HSE06-D3//r2SCAN+rVV10 gives iPrOH adsorbed on bare α-MoO3(010) (molecularly adsorbed at 0.77 per nm²) a binding energy to the surface (negative if bound) of -0.40 eV.
LDA on r2SCAN+rVV10 geometries gives a vacuum-separated HfO2 (100) slab containing 8 cation planes and constructed from the tetragonal structure (space group P42/nmc) (NH3 adsorbed on both surfaces at 1 per 37 Å² each, indexed to lattice parameters 3.6, 3.6 and 5.2 Å) (remark: not checked against measurements; it may have no barrier to the lower form; rough, as the bare film leaves this phase; only metastable) a binding energy per adsorbed NH3 relative to the pristine film (negative for favorable binding) of -1.142 eV.
HSE06 predicts that an Al–F defect pair (Al_Si–F_i) in alpha-quartz SiO2 (charge +1, spin 1/2, about C1 symmetry, nucleus: O with 1 Si at 1.62 Å and 1 Al at 1.69 Å, 2.63 Å from the atom with the most spin) (remark: a lower, rearranged state exists; HSE06, which gave the structure, may spread the hole too far) has a principal component of A(¹⁷O) with the smallest absolute value of 28.7 MHz, a ¹⁷O principal hyperfine coupling constant (middle by magnitude) of 29.4 MHz, a principal component of A(¹⁷O) with the largest absolute value of -111 MHz and a core contribution to the ¹⁷O Fermi contact term of 39.3 MHz.
harmonic transition-state theory on RPBE//rev-vdW-DF2 gives the elementary step HCHO* → HCO* + H* at the Co/Si-terminated (100) surface of CoSi a log10 of the forward rate coefficient in s⁻¹ at 200 °C of 9.1, a log10 of the forward rate coefficient in s⁻¹ at 300 °C of 9.8, a log10 of the forward rate coefficient in s⁻¹ at 400 °C of 10.3, a log10 of the reverse reaction rate per site in s⁻¹ at unit coverages and 300 °C of 10.0 and a log10 of the reaction probability per gas-surface collision at 300 °C of -0.8.
HISS predicts that nitrogen incorporated in place of oxygen in an amorphous In-Zn-O network (In-to-Zn ratio of 2 to 1) (where the host O had one 2.09 Å bond to Zn and three bonds to In of 2.15, 2.17 and 2.21 Å) (remark: a learned potential made the glass; not checked against measurements, and a related check on crystals missed; a single hole may be bound too weakly; one site in one model) has a donor ionization energy (+1/0) of 0.38 eV, a transition level ε(0/−1) measured down from the CBM of 0.75 eV, a transition level ε(+1/0) measured from the VBM of 2.31 eV and an acceptor ionization energy (0/−1) of 1.94 eV.
scalar-relativistic r2SCAN gives the isolated neutral He–Hf diatomic system (zero of energy at infinitely separated atoms, lowest electronic state obtained) (remark: not checked against measurements; lacks spin-orbit coupling, which matters here) an energy relative to the separated atoms at R = 0.6 Å of 138.4 eV, an energy relative to the separated atoms at R = 0.7 Å of 82.74 eV, an energy relative to the separated atoms at R = 0.8 Å of 51.85 eV, an energy relative to the separated atoms at R = 0.9 Å of 33.37 eV, an energy relative to the separated atoms at R = 1 Å of 21.67 eV and an energy relative to the separated atoms at R = 1.1 Å of 14.05 eV.
RPBE ΔSCF on r2SCAN+rVV10 geometries gives a Cl atom (in ClMoO2; bonded to Mo) of the adsorbed product of the step O-H* + MoO2Cl2 → O-MoO2Cl* + HCl on TiN(111) with a mixed O/OH termination (O:OH = 2:1) filling all sites of the next N layer (adsorption density 1.08 nm⁻²) (remark: not checked against measurements; an idealized termination; the product may have lower forms) a Cl 2p3/2 CLS vs. Mo-bonded Cl in gas-phase MoO2Cl2 (WF of the adsorbate-free surface added) of -4.01 eV.
optB88-vdW//rev-vdW-DF2 predicts that the elementary step Al(C2H5)Cl* → Al(C2H5)* + Cl* at the Al/Sc-terminated (111) surface of Al3Sc (remark: the same calculation in rev-vdW-DF2 missed its lab check) has an activation energy from the adsorbed reactant of 0.20 eV.
r2SCAN+rVV10//rev-vdW-DF2 predicts that N(CH3)2/NbSi2(10-12) adlayer system with Si termination (slab cell with a surface area of 1.53 nm²) (remark: not checked against measurements) has a mean formation energy per adsorbate at 0.7 per nm², referenced to CH4(g), NH3(g) and H2(g) of 0.69 eV, a mean formation energy per adsorbate at 2.0 per nm², referenced to CH4(g), NH3(g) and H2(g) of 0.73 eV, a mean formation energy per adsorbate at 3.3 per nm², referenced to CH4(g), NH3(g) and H2(g) of 1.04 eV and a mean formation energy per adsorbate at 3.9 per nm², referenced to CH4(g), NH3(g) and H2(g) of 1.13 eV.
r2SCAN+rVV10 predicts that the (10-10) 180° domain wall in wurtzite Al0.917B0.083N (IDB* (zigzag) domain wall, one random supercell of 216 sites, no configurational averaging) has a lattice parameter a of a single domain of 3.061 Å and a lattice parameter c of a single domain of 4.909 Å.
B3LYP-D4/C-PCM with 12 explicit outer waters predicts that the [Fe(C2H4NO2)(H2O)4]²⁺ complex in water (octahedral, sextet, ligand bound by 1 O on N and 1 carbonyl O, protonated at amide N; ligand, in any protonation state: acetohydroxamate) has a mean bond length from Fe to the ligand's O on N of 1.982 Å, a mean bond length from Fe to the ligand's carbonyl O of 2.072 Å, a d_avg(Fe–OH₂) of 2.067 Å, a count of donated hydrogen bonds to outer-sphere water of 8 and a nHB accepted from outer-shell waters of 5.
r2SCAN predicts that an O atom (bonded to 2 In, 1 Ga and 1 Zn; 2.65 Å from the defect) at interstitial H (charge -1; as H on metal; nearest metals Ga at 1.6 Å, Ga at 2.5 Å, In at 2.7 Å, Ga at 3.2 Å and Ga at 3.8 Å) in low-density a-InGaZnO4 (ρ = 5.24 g/cm³) (remark: not checked against measurements; a learned potential made the glass; usually not the lowest form at this charge; without the cell's charged background, about 0.2 eV higher per unit of positive charge; with the core hole its sign may differ) has an initial-state ΔBE(O 1s) vs. the O mean in the defect-free film of 0.12 eV and an O 1s binding energy shift without final-state effects, relative to the same atom in the absence of the defect of -0.36 eV.
PBEsol on rescaled r2SCAN geometries predicts that a free-standing 0.85 nm diameter [100] nanowire of TiAl (space group P4/mmm) (indices of the four-atom cell, 14 atoms per repeat, as Al7Ti7, 300 K, current along the wire) (remark: not checked against measurements; very sensitive to the Fermi level) has a G_ball of 1.44 G₀, a ballistic conductance per unit cross-sectional area of 0.199 ×10¹⁵ S/m², a ballistic conductance per unit area normalised by its bulk value of 0.222, a (σ/τ)/(σ/τ)_bulk at equal constant τ of 0.104 and a G↑/(G↑ + G↓) in the ballistic limit (↑ = majority spin) of 60 %.
r2SCAN+rVV10 on r2SCAN geometries predicts that an Ir atom inserted into amorphous HfO2 (charge state q = +1, arithmetic mean over cells) (remark: not checked against measurements; a learned potential made the glass; a lower path may be missing) has a migration energy barrier to a distance of 10 Å, referenced to the lowest site of 3.87 eV.
r2SCAN+rVV10//rev-vdW-DF2 predicts that Mo(PF3)6(g) + 2 SiH3CH3(g) → MoSi2(s) + 6 PF3(g) + 2 H2(g) + 2 CH4(g) (remark: this method missed its lab check, putting depositions too far uphill) has a reaction energy without zero-point or thermal corrections of 2.01 eV, a thermodynamic driving force as ΔG of reaction at 200 °C, each gas at 1 bar of -3.19 eV, a thermodynamic driving force as ΔG of reaction at 300 °C, each gas at 1 bar of -4.18 eV and a thermodynamic driving force as ΔG of reaction at 400 °C, each gas at 1 bar of -5.16 eV.
r2SCAN predicts that an O vacancy in a stack of amorphous HfO2 between TiN(001) electrodes with 5.2 more O per nm² (9.7 Å from the electrode's outer plane at interface 1, in the amorphous HfO2, at a site bonded to 4 Hf, 8.6×10¹³ per cm²) (remark: one site in one model; only metastable here; includes a wider rearrangement of the stack; a lone defect's would differ; not checked against measurements) has a formation energy at the Fermi energy of the electrode, using the O2 molecule as the chemical potential reference of 3.40 eV, a ΔE for O scavenging from this site into an inner N site of the electrode, displaced N towards or into the interface (negative if favourable) of 3.89 eV and a ΔE for O transfer from this site to the nearest interface (negative = exothermic) of 1.57 eV.
HSE06-D3//r2SCAN+rVV10 predicts that acetylacetone (enol) adsorbed on bare hexagonal La2O3(0001) (coverage 0.83 per nm², intact) (remark: at best metastable, as a reacted form is lower in r2SCAN+rVV10) has a binding energy to the surface (negative if bound) of -1.76 eV.
r2SCAN+rVV10 predicts that monoclinic Hf0.5Zr0.5O2 (P21/c) alloyed with Ti at 12.5% of the metal sites (epitaxially strained to the (001) plane of the polar phase at 0% biaxial strain, in its own lowest-energy orientation, single Hf14Zr14Ti4O64 SQS) has a density (ρ) of 7.670 g cm⁻³ and an effective polar phonon frequency of 334 cm^-1.
RPBE//rev-vdW-DF2 predicts that [CH3][N]1[SiH]2[N]([CH3])[C]12[CH3] adsorbed on Ir(111) (remark: the same calculation in rev-vdW-DF2 missed its lab check on binding energies; a pose with a barely broken bond is lower; some starts fell apart, so it may be short-lived) has an adsorption Gibbs free energy ΔG_ads(T, p) at T = 200 °C and p = 10 Pa, harmonic approximation of -0.32 eV, an adsorption Gibbs free energy ΔG_ads(T, p) at T = 300 °C and p = 10 Pa, harmonic approximation of 0.04 eV and an adsorption Gibbs free energy ΔG_ads(T, p) at T = 400 °C and p = 10 Pa, harmonic approximation of 0.39 eV.
PBE0-D3(BJ)//ωB97X-D3(BJ) gives the gas-phase ion-pair formation e⁻ + nPrOH → CH3CH2CHOH⁺ + H⁻ + e⁻ (parent molecule: 1-propanol) (remark: not checked against measurements) a thermodynamic threshold (T = 0 K) of 9.79 eV.
PBEsol on r2SCAN geometries gives Mn interstitial migration in cubic Ta (space group Im-3m) (remark: not checked against measurements; a lower path may be missing; activation energies built on it missed their lab check) a migration barrier in all three dimensions of 0.25 eV.
PBE0-D3(BJ)//ωB97X-D3(BJ) predicts that the gas-phase abstraction Al(CH3)2Cl + Cl → Al(CH2)(CH3)Cl + HCl has an enthalpy of reaction at 298 K of -20.5 kJ mol⁻¹.
scalar-relativistic r2SCAN predicts that the isolated neutral Pd–Ba diatomic system (zero of energy at infinitely separated atoms, lowest electronic state obtained) (remark: not checked against measurements) has an energy relative to the separated atoms at R = 0.35 Å of 9333.3 eV, an energy relative to the separated atoms at R = 0.4 Å of 6487.5 eV, an energy relative to the separated atoms at R = 0.45 Å of 4688.5 eV, an energy relative to the separated atoms at R = 0.5 Å of 3465.0 eV, an energy relative to the separated atoms at R = 0.6 Å of 1943.8 eV and an energy relative to the separated atoms at R = 0.7 Å of 1127.4 eV.
harmonic transition-state theory on RPBE//rev-vdW-DF2 gives the reaction Rh(CH3CH(CH2)CH3)Cl2* → Rh(CH3C(CH2)CH3)Cl2* + H* on Al/Rh-terminated RhAl(110) (remark: the saddle is mainly another motion than the bond's breaking; further bonds break past the saddle) a log10 of the forward rate coefficient in s⁻¹ at 200 °C of 9.4, a log10 of the forward rate coefficient in s⁻¹ at 300 °C of 10.0, a log10 of the forward rate coefficient in s⁻¹ at 400 °C of 10.4 and a log10 of the reverse reaction rate per site in s⁻¹ at unit coverages and 300 °C of 7.4.
r2SCAN predicts that a Si dangling bond (backed by three Si) with added OH near the interface of nitrided SiO2 on Si(001) (1.4 Å into the Si from interface 1) (remark: one site in one model; the site was built around H, so may be tight; a lower structure may be missing; not checked against measurements) has a passivation reaction energy (negative if exothermic) exchanging atoms with O2 molecules and H2 molecules (Fermi level at mid-gap of Si) of -4.26 eV and a H2O passivation energy E_pass with 1/2 H2 evolved (EF = Ev + Eg/2 of Si, exothermic if negative) of -1.78 eV.
HSE06 (partly with r2SCAN force constants) + T-matrix and Boltzmann transport predicts that Pb incorporated on the Ge sublattice in zinc-blende Ge0.5Si0.5 (ordered host, 1×10²⁰ defects per cm³ in charge state 0) (remark: the same calculation in r2SCAN missed its lab check; the real, disordered material conducts heat much less well) has a κ_lat at room temperature with the defects modeled as pure mass disorder of 46.9 W m⁻¹ K⁻¹ and a κ_lat at room temperature with the defect modeled as a pure force-constant perturbation of 102 W m⁻¹ K⁻¹.
LAK on r2SCAN geometries gives an O atom (bonded to 2 Ga and 1 Zn; 3.69 Å from the defect) at interstitial H (charge +1; as a hydroxyl; nearest metals Ga at 2.5 Å, Ga at 2.5 Å, Zn at 2.6 Å, Zn at 2.9 Å and Ga at 3.1 Å) in amorphous GaZnO_x (Ga/Zn = 5/1) (remark: such values missed their lab check; a learned potential made the glass) a nuclear quadrupole coupling constant C_Q of ¹⁷O of 5.28 MHz.
rev-vdW-DF2 gives BOC(CH3)(CHC(CH3)(O)) on Rh(211) a shortest B-Rh distance (adsorbate B, surface Rh) of 2.18 Å, a shortest C-Rh distance (adsorbate C, surface Rh) of 2.12 Å, a shortest O-Rh distance (adsorbate O, surface Rh) of 2.13 Å, a d_B–O of the adsorbed species of 1.38 Å, a maximum O-C bond length within the adsorbate of 1.43 Å and a longest intra-adsorbate C-C bond length of 1.51 Å.
ωB97M-V//ωB97X-D3(BJ) predicts that the gas-phase dissociation Sn(tBu)(NMe2)⁺ → Sn(tBu)⁺ + NMe2 (remark: not checked against measurements) has a dissociation energy D_0 of 2.10 eV.
PBEsol + Boltzmann transport with a constant mean free path predicts that CuPtAsS2 (space group Cmc21) (r2SCAN structure, axes a < c < b) (remark: not checked against measurements; its Fermi surface is small, so slight doping could change this greatly; it has a gap, or nearly one, in some functional, so may be no metal) has a transverse orbital magnetoresistance Δρ/ρ at Bλ = 100 T nm (averaged over three axes) of 1.8 %, a transverse orbital magnetoresistance Δρ/ρ at Bλ = 1000 T nm (averaged over three axes) of 140 %, a three-axis-averaged longitudinal orbital magnetoresistance at Bλ = 100 T·nm of 0.061 % and a three-axis-averaged longitudinal orbital magnetoresistance at Bλ = 1000 T·nm of 1.1 %.
vdW-DF2 predicts that Co(0001) with adsorbed SO2 and no other surface species or termination layer (molecularly adsorbed at 1.19 per nm²) has a shortest adsorbate–surface S–Co distance of 2.23 Å.
r2SCAN predicts that interstitial C next to interstitial H in C (space group Fd-3m) (charge -1, Cs symmetry, local vibrational mode: the 2nd highest of 7 found about its light atoms) has a squared amplitude of the mode's normalized mass-weighted eigenvector on one C atom 1.31 Å from the defect's C of 0.53, a kinetic energy distribution (KED) fraction for the C atom in the defect of 0.35, a kinetic energy distribution (KED) fraction for the H atom in the defect of 0.10, a fraction of the mode's kinetic energy on a nearby C atom of 0.02 and a displacement angle θ relative to ⟨100⟩ (defect C) of 4 deg.